DFT results

According to ωB97X-D3(BJ), gaseous Co(SiH3)Cp has a dipole moment of 3.25 D.